First-principles data

- O5Se2Ti2Y2 (I4/mmm, no. 139): HSE06 with spin–orbit coupling Sa (undoped, 600 K) 6 uV/K
- Ge2MnPd7 (I4/mmm, no. 139): r²SCAN with spin–orbit coupling orbital magnetic moment of manganese with spins along c 0.015 μB, local orbital moment on Mn for spin quantisation along the a axis 0.014 μB
- Cu8O7 (I-4m2): r²SCAN root-mean-square displacement of Cu along one axis at 0 K 0.044 Å, root-mean-square displacement of O along one axis at 0 K 0.056 Å
- Fe3SiY2 (P63/mmc, no. 194): r²SCAN with spin–orbit coupling MCA constant 0.67 MJ/m³, magnetic anisotropy energy (MAE) 0.14 meV per magnetic atom